Calculated properties

Formula  Space group  Case  Theory  Result
ScVB4  -  (11-20) film, about 8 Å thick, with Ti for the outermost Sc  HSE06  D(E) averaged from about 0.2 eV below to about 0.2 eV above E$_F$ 0.297 states/eV per atom
orthorhombic In$_2$GaTe$_2$Se  Imm2, No. 44  (100) slab, 4.2 Å thick film  PBEsol  workfunction 4.81 eV
rhombohedral Ba$_2$CaBiO$_6$  R-3, No. 148  neutral oxygen vacancy (VO), 30 atoms/cell  r2SCAN  mean outward NN displacement Δr around the defect 0.116 Å; largest displacement magnitude among host-lattice atoms 0.692 Å
tetragonal Au$_2$AgIn  I-4m2, No. 119  (100) slab, 6.1 Å thick film  r2SCAN+SOC  calculated E$_g$ 0.00 eV